chalcopyrite InGaP2, gap: HSE06, wavelength: 775, thickness: 500 by r2SCAN with independent particles and HSE06's gap, at 775 nm -> refractive index at 775 nm, if that lies below the direct gap 3.21, birefringence at 775 nm, if that lies below the direct gap 0.018